First-principles data

crystal; space group; system; method; remark; result
Pt5Se3S; P1, no. 1; -; HSE06; doubtful: it includes the strain energy of another functional's geometry; formation energy -0.44 eV/atom
MgHg2ZnS4; R3m; (11-20) surface, 8.0 Å film; HISS; -; ionization potential 6.89 eV
HfCu2Se3; P2_1/m, no. 11; -; MACE-MPA-0+D3(BJ) (machine-learned potential); without LO-TO splitting; highest zone-center phonon 240 cm-1
Sr8Te3SeH8; C2/m, no. 12; -; HSE06; -; calculated band gap 2.45 eV
LaAgAl4Ge2; R-3m; neutral Ge-on-Al antisite (4-fold site), 32-atom cell, from the pure elements; LAK; doubtful: it includes the strain energy of another functional's geometry; formation energy 1.15 eV
Mn3Co4Ga; I4/mmm; -; PBEsol+DMFT; -; "largest lasting moment of a d shell in the paramagnet 3.379 μB; largest instantaneous moment of a d shell 3.572 μB"
Co4VHf; F-43m, no. 216; neutral v_{V} center, 24-atom cell, chemical potentials of the pure elements; PBEsol; -; formation energy 1.76 eV
(11-20)-oriented Al3NiCoRh surface; P3m1, no. 156; 8.2 Å thick film; r2SCAN; doubtful; surface energy 1.97 J/m2
(100)-oriented SnCdK2S4 surface; I-4, no. 82; 10.9 Å thick film; r2SCAN; -; surface energy 0.29 J/m2
Zn3Hg2Se4Te; Imm2, no. 44; -; PBEsol; -; formation energy -0.42 eV/atom
Ni2La3Si3; Cmcm, no. 63; -; r2SCAN+rVV10; -; volume 21.7 Å³/atom
RbNaHg2Br6; R-3; (11-20) surface, 14.2 Å film; PBEsol; -; "mean distance to the nearest neighbour 2.699 Å; distance between the film's outermost nuclei 14.07 Å; shortest distance between two atoms 2.481 Å"